Computed values

crystal	symmetry	functional	volume [Å³/atom]
spinel CuIn5S8	-	r²SCAN	22
MgSn4Te5	C2/m	r2SCAN+rVV10	31
InGaAsP	I212121	r²SCAN	24